{"formula": "Ta5NbC6", "sg": "P-62m", "xc": "PET-OMAD-S (machine-learned potential)", "remark": "doubtful: the cell and its end members may not have kept one structure", "E_mix (ref. TaC and NbC, both P-62m) [meV per atom]": -10.77}
{"formula": "TaNb2C3", "sg": "P-62c", "xc": "WC", "remark": "doubtful: it includes the strain energy of another functional's geometry", "E_mix (ref. TaC and NbC, both P-62m) [meV per atom]": -14.53}